Simulation summary

At the DFT-r2SCAN level, Ca2Pd2ZnGa in Ibam shows a resistivity × MFP, worst axis of 44.6 ×10⁻¹⁶ Ω m². At the r²SCAN+rVV10 level, TlCuMnTe2Se in P21/m shows a resistivity × MFP, worst axis of 50.5 ×10⁻¹⁶ Ω m² and a charge-current spin polarization Pj of 59 %. According to DFT-r2SCAN, rhodium boride (RhB) in Pnma, No. 62 has a resistivity × MFP, worst axis of 89.5 ×10⁻¹⁶ Ω m². At the DFT-r2SCAN level, lanthanum chromium rhodium arsenide (La2CrRh3As4) in P-4m2, No. 115 shows a resistivity × MFP, worst axis of 56.2 ×10⁻¹⁶ Ω m² and a charge-current spin polarization Pj of -15 %. According to DFT-r2SCAN, MgPt15Zn4 in P4/mmm has a resistivity × MFP, worst axis of 9.26 ×10⁻¹⁶ Ω m². At the DFT-r2SCAN level, TaNb2Mo in I4/mmm shows a resistivity × MFP, worst axis of 6.78 ×10⁻¹⁶ Ω m². At the DFT-r2SCAN level, Pd4Cu4Zn in I4/mmm shows a resistivity × MFP, worst axis of 10.7 ×10⁻¹⁶ Ω m². According to DFT-r2SCAN, the La-Pt-In-Sn compound La2Pt4In3Sn in P-4m2, No. 115 has a resistivity × MFP, worst axis of 34.5 ×10⁻¹⁶ Ω m². According to DFT-r2SCAN, the Ti-Fe-Pt compound Ti4FePt5 in P4/mmm, No. 123 has a resistivity × MFP, worst axis of 18.8 ×10⁻¹⁶ Ω m² and a charge-current spin polarization Pj of -2 %. According to DFT-r2SCAN, Mg2Cu2SbAs in Pm has a resistivity × MFP, worst axis of 143 ×10⁻¹⁶ Ω m². At the DFT-r2SCAN level, the Sc-Mg-In compound Sc2MgIn3 in Cmmm, No. 65 shows a resistivity × MFP, worst axis of 31.6 ×10⁻¹⁶ Ω m². At the DFT-r2SCAN level, Ca2Cu3P4 in Ibam shows a resistivity × MFP, worst axis of 32.7 ×10⁻¹⁶ Ω m². At the DFT-r2SCAN level, the Pt-Au-Sn compound PtAu2Sn4 in C2/m, No. 12 shows a resistivity × MFP, worst axis of 24.4 ×10⁻¹⁶ Ω m². At the DFT-r2SCAN level, BiP2O7 in P2_1, No. 4 shows a resistivity × MFP, worst axis of 480 ×10⁻¹⁶ Ω m². At the DFT-r2SCAN level, the Ba-Ir-Cu-Al compound BaIrCuAl5 in Imm2, No. 44 shows a resistivity × MFP, worst axis of 30.0 ×10⁻¹⁶ Ω m². At the DFT-r2SCAN level, the Zr-Ti-Rh compound Zr2TiRh5 in Pbam, No. 55 shows a resistivity × MFP, worst axis of 23.7 ×10⁻¹⁶ Ω m². At the DFT-r2SCAN level, cerium americium nitride (Ce5AmN6) in C2/m, No. 12 shows a resistivity × MFP, worst axis of 72.1 ×10⁻¹⁶ Ω m². According to DFT-r2SCAN, the Sc-Pt-Cu compound ScPtCu in Cmcm, No. 63 has a resistivity × MFP, worst axis of 19.3 ×10⁻¹⁶ Ω m². According to DFT-r2SCAN, Y6Ir5Au in Cmmm has a resistivity × MFP, worst axis of 16.7 ×10⁻¹⁶ Ω m² and a charge-current spin polarization Pj of 42 %. According to DFT-r2SCAN, Sc2Mn4Al3C3 in C2/c has a resistivity × MFP, worst axis of 119 ×10⁻¹⁶ Ω m² and a charge-current spin polarization Pj of 9 %. At the DFT-r2SCAN level, BaIn2Ga in Amm2 shows a resistivity × MFP, worst axis of 29.7 ×10⁻¹⁶ Ω m². According to DFT-r2SCAN, the Ti-Ni compound Ti3Ni5 in Ibam, No. 72 has a resistivity × MFP, worst axis of 26.3 ×10⁻¹⁶ Ω m². At the DFT-r2SCAN level, the Zr-Pt compound Zr4Pt in I4/m, No. 87 shows a resistivity × MFP, worst axis of 15.9 ×10⁻¹⁶ Ω m². According to DFT-r2SCAN, Sc8CAs3Te4 in R-3m has a resistivity × MFP, worst axis of 43.2 ×10⁻¹⁶ Ω m².